First-principles data

γ''-NbNi3 by r2SCAN -> maximum phonon frequency ω_max at the Gamma point (no NAC) 243 1/cm, min. optical phonon freq. 180 1/cm, rms vibrational wavenumber 190 1/cm
Li7Ba2Au (R3m) by r2SCAN+rVV10 -> maximum phonon frequency ω_max at the Gamma point (no NAC) 358 1/cm, min. optical phonon freq. 21 1/cm, vibrational frequency of barium moving in phase with its own copies 47 1/cm
Li2CaSi2 (I4/mmm) by r2SCAN -> maximum phonon frequency ω_max at the Gamma point (no NAC) 479 1/cm, min. optical phonon freq. 164 1/cm, rms vibrational wavenumber 269 1/cm
Cs2TeF6 (Fm-3m) by r2SCAN+rVV10 -> maximum phonon frequency ω_max at the Gamma point (no NAC) 511 1/cm
SrY4As4 (I4/mmm) by r2SCAN+rVV10 -> maximum phonon frequency ω_max at the Gamma point (no NAC) 213 1/cm, min. optical phonon freq. 43 1/cm, vibrational frequency of strontium moving in phase with its own copies 84 1/cm
Li2CuP2 (I-4m2) by r2SCAN -> maximum phonon frequency ω_max at the Gamma point (no NAC) 528 1/cm, min. optical phonon freq. 128 1/cm, rms vibrational wavenumber 286 1/cm